Calculated properties

MoB2O6 (Pmn21, no. 31); r2SCAN+U+rVV10; theoretical minimum direct energy gap 3.31 eV